DFT results

Within r2SCAN, V_Zr[0] in ScZrP2 (R-3m, #166) (52-atom supercell, referenced to the pure elements) is found to have a formation energy of 4.0 eV.

Ca_Zn[0] in CaZn2P2 (P-3m1, #164) (30-atom supercell, referenced to the pure elements) was studied in SevenNet-l3i5 (machine-learned potential), where its formation energy equals -0.5 eV.

A neutral I-on-Br antisite in Na3BrI2 (Immm) (30-atom cell, from the pure elements) was studied in r2SCAN, where its formation energy equals 0.6 eV.

Pd_Rh[0] (next to 3 In, 1 Pd, 3 Rh and 4 Y) in Y2Rh3PdIn2 (P3m1, #156) (32-atom supercell, referenced to the pure elements) was studied in HSE06 (remark: doubtful: it includes the strain energy of another functional's geometry), where its formation energy equals -0.5 eV.